PtCu8 (I4/mmm), neutral Cu monovacancy (V(Cu)) (next to 11 Cu and 1 Pt), 27-atom cell, Cu-rich by DFT-r2SCAN => energy of formation 1.25 eV
YPd9In2 (P4/mmm), neutral Y on the In site (Y(In)), 24-atom cell, from the pure elements by r2SCAN+SOC (remark: doubtful: it includes the strain energy of another functional's geometry) => energy of formation -1.66 eV
Pd7Ag5 (Pmm2), neutral Ag vacancy (next to 5 Ag and 7 Pd), 36-atom cell, Pd-rich by SOGGA (remark: doubtful: it includes the strain energy of another functional's geometry) => energy of formation 1.79 eV
SrMg5 (P6/mmm), neutral H interstitial defect (H(i)), 72-atom cell, Mg-rich by DFT-HSE06 (remark: doubtful: it includes the strain energy of another functional's geometry) => energy of formation -0.19 eV
Pd2Au3AgIn3 (P-62m), neutral In on the Au site (In(Au)), 27-atom cell, from the pure elements by vdW-DF-C09 (remark: doubtful: it includes the strain energy of another functional's geometry) => energy of formation -0.08 eV
Ra2MgMoO6 (Fm-3m), neutral Mo interstitial, 30-atom cell, from the pure elements by DFT-PBEsol => energy of formation 7.05 eV
Sr2Pt3AuAs4 (P-4m2), neutral Sr on the Pt site (Sr(Pt)) (4-fold site), 40-atom cell, from the pure elements by OFR2 (remark: doubtful: it includes the strain energy of another functional's geometry) => energy of formation -0.61 eV
CaHf4S8 (R-3m), neutral Hf monovacancy (V(Hf)) (site 2 of 2), 26-atom cell, from the pure elements by DFT-HSE06 (remark: doubtful: it includes the strain energy of another functional's geometry) => energy of formation 5.93 eV
MgPb2SnS4 (P-1), neutral Mg interstitial, 32-atom cell, from the pure elements by DFT-r2SCAN (remark: doubtful) => energy of formation 1.01 eV
ScInN2 (P4mm), neutral In monovacancy (V(In)) (site 1 of 3), 48-atom cell, from the pure elements by DFT-PBEsol (remark: doubtful) => energy of formation 4.33 eV
In6GaNAs6 (Cm), neutral In on the As site (In(As)) (site 3 of 6), 42-atom cell, from the pure elements by mBEEF (remark: doubtful: it includes the strain energy of another functional's geometry) => energy of formation 2.21 eV
InGeS3, neutral Ge on the S site (Ge(S)) (site 3 of 3) in a sheet, 30-atom cell, from the pure elements by DFT-r2SCAN => energy of formation 2.39 eV